Computed values

compound; symmetry; system; theory; remark; result
Y2TaNbN4O2; C2, no. 5; -; DFT-PBEsol; -; "density 7.321 g/cm³; mean distance to the nearest neighbour 2.052 Å; lattice constant a 9.573 Å; lattice constant b 5.635 Å; lattice constant c 5.588 Å; β of the conventional cell 125.7 °"
MgCdTe2; Pmn21, no. 31; (110) surface, film 11.9 angstroms in thickness; MS2; doubtful: it includes the strain energy of another functional's geometry; surface energy 0.3 J/m2
InGa2B2As5; R3m, no. 160; Si substitutional on B (site 2 of 2), 1/8 substitution; PET-OMat-S (machine-learned potential); -; substitution energy -0.7 eV
BaIr; P63/mmc, no. 194; (11-20) surface, film 10.5 angstroms in thickness; DFT-r2SCAN; -; work function 2.4 eV